Simulation summary

crystal & functional & remark & base-10 logarithm of the per-site reverse rate constant in s⁻¹ at 300 °C and unit coverages \\
\hline
dissociation of SiI2N(C(CH3)(NCH(CH3)2))(CH(CH3)2)* into SiIN(C(CH3)(NCH(CH3)2))(CH(CH3)2)* and I* on Ni/Si-terminated NiSi(111) & harmonic transition-state theory on rev-vdW-DF2 & this method missed its lab check on barriers; the surface itself rearranges; the saddle has no imaginary mode on a rigid slab; close to its periodic image, so may depend on the cell's size & 6.3 \\
CHOH(ads) → HCO(ads) + H(ads) on Si-terminated tetragonal MoSi2(112) & harmonic transition-state theory on rev-vdW-DF2 & this method missed its lab check on barriers & 1.9 \\